Calculated properties

Formula & Space group & System & Method & Theoretical band gap [eV] \\
\hline
MoTa & Cmmm & [100]–[010] shear strain: +3.6% & PBE & 0.00 \\
Sb2S3 & - & isolated sheet, cell parameters taken from Sb2Se3 & HSE06@PBE & 1.50 \\
CaBr2 & P-3m1 & - & HSE06 & 5.73 \\
Zn2HgCdS4 & P3m1 & +2% biaxial strain parallel to (0001), zero out-of-plane strain & PBE+D3 & 0.67 \\